Crystal  Symmetry  Case  Method  Remark  Result
CF<sub>3</sub>CO on the (111) surface of iridium precovered with 5.8 oxygen atoms per nm²  -  1.03 nm² cell  optB88-vdW//rev-vdW-DF2  the same calculation in rev-vdW-DF2 missed its lab check on clean surfaces  ΔE<sub>form</sub> (ref. H<sub>2</sub>O(g), CH<sub>4</sub>(g), HF(g), H<sub>2</sub>(g)) 3.74 eV; change in adsorbate binding energy from the clean surface (positive = weakened, negative = strengthened) 0.25 eV
cubic indium(III) oxide  -  O self-interstitial paired with a Ga-on-In substitution, in its lowest form at each charge  DFT (r2SCAN)  not checked against measurements  relaxation volume in charge state 0 -0.6 Å^3; (dE_f/dε_∥)_min over orientations, (001) biaxial strain, tension positive, q = 0 -15 meV/%; upper bound over defect orientations of the formation energy change per unit tensile biaxial strain in the (001) plane, defect charge 0 36 meV/%; dE_f/dε for uniaxial stress ∥ [110] (ε > 0 in tension, q = 0, min. over orientations) -40 meV/%; rate of change of the formation energy with uniaxial-stress tensile strain along [110], q = 0, highest value over orientations 30 meV/%
ferroelectric o-phase (Pca21) Hf<sub>0.5</sub>Zr<sub>0.5</sub>O<sub>2</sub> (001) layer between two grounded Ti-terminated TiN (111) contacts  -  8 cation planes thick, ordered alloy, rock-salt TiN strained to fit the film, abrupt single-domain model, polarization counted from cubic fluorite, with Nb in place of all the outermost cations and 1/2 O added for each outermost cation at its top interface, polarized toward the top interface, planes counted from the interface that the polarization points away from  r2SCAN+rVV10  not checked against measurements  g(E<sub>F</sub>) for cation layer 7 0.023 per eV per cation; g(E<sub>F</sub>) for cation layer 8 0.33 per eV per cation
BN  F-43m  C on B's site next to O on N's site, charge -1, spin 1/2, about Cs symmetry, nucleus: B with 4 N at 1.55 to 1.61 Å, 2.6 Å from the atom with the most spin, mean of 2 alike  hybrid DFT (HSE06)  in a test radical the isotropic part was over 25% off the all-electron value  smallest-magnitude principal value of the ¹¹B hyperfine tensor 17.1 MHz; middle ¹¹B hyperfine tensor eigenvalue (ordered by magnitude) 17.7 MHz; principal ¹¹B hyperfine coupling constant with the largest absolute value 24.0 MHz; part of the ¹¹B hyperfine constant a<sub>iso</sub> due to core-electron spin polarization -1.60 MHz
the reaction CH3CH2OH* → CH3CH2O* + H* on Rh(111) precovered with 3.0 PF3 per nm²  -  1.01 nm² cell  harmonic transition-state theory on r2SCAN+rVV10//rev-vdW-DF2  the same calculation in rev-vdW-DF2 missed its lab check on clean surfaces' barriers; the slab's lower magnetic state isn't used  log10(k<sub>f</sub>/s⁻¹) at 200 °C 5.7; log10(k<sub>f</sub>/s⁻¹) at 300 °C 7.0; log10(k<sub>f</sub>/s⁻¹) at 400 °C 8.0; base-10 logarithm of the per-site reverse rate constant in s⁻¹ at 300 °C and unit coverages 4.0
reaction Ti(N(CH3)2)2Cl2* → Ti(N(CH3)2)Cl2* + N(CH3)2* on Al-terminated Al3Ti(110) precovered with 17.1 H per nm²  -  1.4 nm² cell  harmonic transition-state theory on rev-vdW-DF2  this method missed its lab check on clean surfaces' barriers; the layer rearranges into a higher form than its reference, and a lower one may exist; the search may have missed a lower arrangement of the layer; may be too fast, as any rise to the separated fragments isn't counted  log10(k<sub>f</sub>/s⁻¹) at 200 °C 7.5; log10(k<sub>f</sub>/s⁻¹) at 300 °C 8.5; log10(k<sub>f</sub>/s⁻¹) at 400 °C 9.2; log10 γ (reaction probability per gas-phase collision with the surface, no blocking by the layer, 300 °C) -0.5
a-Ga<sub>2</sub>O<sub>3</sub>  -  Ga atom (with a share of the trapped electrons; neighbours O at 1.94, 1.94, 1.96 and 2.10 Å; nearest metal Ga at 2.40 Å; 1.88 Å from the defect) at an O vacancy holding one H (charge -1; as H on metal; the missing O was bonded to 3 Ga; nearest metals Ga at 1.6 Å, Ga at 1.9 Å, Ga at 2.1 Å, Ga at 3.2 Å and Ga at 3.4 Å)  HSE06 on r2SCAN geometries  such values missed their lab check; a learned potential made the glass; metals trap two of the electrons  ⁷¹Ga quadrupole coupling C_Q (eQV_zz/h) 26.6 MHz; electric-field-gradient (EFG) asymmetry η 0.32
underdense amorphous InGaZnO<sub>4</sub> of density 4.75 g/cm³  -  mean spectrum of 8 random O atoms, defect-free, quenched sample 8, 1 eV broadening, energy scale calibrated to ZnO's measured peak  LAK with a full core hole on r2SCAN geometries  such values missed their lab check; a learned potential made the glass  E<sub>onset</sub> (O K-edge, σ = 0.25 Mb) 531.53 eV; centre of gravity of the oxygen K-edge X-ray absorption spectrum over 528–548 eV 538.43 eV; O K-edge XAS peak position (1st of 2 peaks) 533.5 eV; absorption peak position E<sub>peak</sub> at the O K edge (peak 2 of 2) 537.0 eV
an extra Fe atom in amorphous Al2O3  -  mean over cells' lowest sites  DD-PBE0 on r2SCAN geometries  not checked against measurements; a learned potential made the glass  (+3/+2) level relative to the valence band maximum 2.23 eV; (+2/+1) level relative to the valence band maximum 5.58 eV; (+1/-1) level relative to the valence band maximum 5.78 eV
a free-standing (111) film of 10 cation layers cut from polar orthorhombic (Pca21) HfO2  -  polar axis c, with 1 × (OH⁻ added on the positive face and H⁺ added on the negative face) per 45 Å² cell  LDA on r2SCAN+rVV10 geometries  not checked against measurements; sensitive to the arrangement of H  vacuum-level shift on going from the negatively to the positively polarised face 0.73 eV
dissociation of adsorbed CH<sub>3</sub>CH(CH<sub>3</sub>)OH into adsorbed CH<sub>3</sub>CH(CH<sub>3</sub>)O and H on Pt(111)  -  -  optB88-vdW//rev-vdW-DF2  the same calculation in rev-vdW-DF2 missed its lab check  reaction barrier measured from the adsorbed reactant 0.86 eV; saddle-point energy with respect to the gaseous reactant 0.04 eV
non-crystalline In-Zn oxide of metal composition In:Zn = 1:2  -  Zn atom (bonded to 4 O at 1.94 to 2.00 Å), defect-free, quenched sample 4  r2SCAN with semicore states  such values missed their lab check; a learned potential made the glass  ⁶⁷Zn NMR quadrupolar coupling parameter C_Q 18.5 MHz